Crystal  Case  Functional  Remark  Ionisation energy (from the bulk band edge, mean of both faces) [eV]
unsupported (100) nanosheet comprising 6 cationic layers of antipolar Pbca-ZrO2  indexed on a 10.1 × 5.3 × 5.1 Å cell, at -1.5% biaxial strain, bare  HSE06 on r²SCAN+rVV10 geometries  this method missed its lab check; the k-mesh can miss a band edge  8.40